Calculated properties

Q: What does r2SCAN give for NiMoP in P-62m?
A: The E_form is -0.6 eV per atom.

Q: What does B3LYP give for rutile tin dioxide in P42/mnm?
A: The E_form is -1.7 eV per atom.
In the lab, SnO2 (P42/mnm) shows a formation enthalpy of -580.8 kJ/mol (cassiterite, 298.15 K).

Task: estimate the r²SCAN+rVV10 result for HgBaGeTe4 in Ama2.
Answer: E_form -0.7 eV per atom

Q: What does r2SCAN give for OsTaSi in P-62m?
A: The E_form is -0.6 eV per atom.

Q: What does HSE06 give for ordered BeGeAs1.5P0.5 in C2?
A: The E_form is -0.3 eV per atom.

Q: What does r2SCAN give for Rh15NbCo8S32 in Cm?
A: The E_form is -0.6 eV per atom.

Task: estimate the r2SCAN result for Ga4NiMg in Cmcm.
Answer: E_form -0.2 eV per atom

Task: estimate the HSEsol result for Ti5PtBa6O18 in P3m1.
Answer: E_form -3.1 eV per atom

Task: estimate the r2SCAN result for CrBa2N3 in Cmce.
Answer: E_form -1.0 eV per atom

Task: estimate the HSE06 result for Zr2ON2 in C2/m.
Answer: E_form -2.2 eV per atom

Q: What does r²SCAN+rVV10 give for Sc4GeSe3 in Pm-3m?
A: The E_form is -1.7 eV per atom.

Task: estimate the r2SCAN result for Cu6YO8 in Fm-3m.
Answer: E_form -1.2 eV per atom

Task: estimate the HSE06 result for Ca2SiO4 (dicalcium silicate) in Pbam.
Answer: E_form -2.8 eV per atom
Experiment gives Ca2SiO4 (β, P21/c) a formation enthalpy of -2252 kJ/mol (298 K).

Q: What does r²SCAN+rVV10 give for ordered HgTe0.2S0.8 in I-4m2?
A: The E_form is -0.2 eV per atom.

Task: estimate the r2SCAN result for GaBe2CuTe4 in I-42m.
Answer: E_form -0.4 eV per atom

Task: estimate the r2SCAN result for Sc4CN in P2/m.
Answer: E_form -1.0 eV per atom

Q: What does r2SCAN give for RhErGe in Pnma?
A: The E_form is -1.1 eV per atom.

Task: estimate the r2SCAN result for ordered Hf1.5Ti0.5InC in P3m1.
Answer: E_form -0.8 eV per atom

Task: estimate the r²SCAN+rVV10 result for MgHfB2O6 in R-3.
Answer: E_form -3.1 eV per atom

Task: estimate the r2SCAN result for Sc3AsS in Pnma.
Answer: E_form -1.5 eV per atom

Q: What does r2SCAN give for lanthanum dititanate pyrochlore?
A: The E_form is -3.6 eV per atom.

Task: estimate the r2SCAN result for TlDy in Pm-3m.
Answer: E_form -0.5 eV per atom

Q: What does r2SCAN give for Fe5SiB2 in I4/mcm?
A: The E_form is -0.3 eV per atom.

Q: What does HSE06 give for V8TiMg7O16 in P-1?
A: The E_form is -2.6 eV per atom.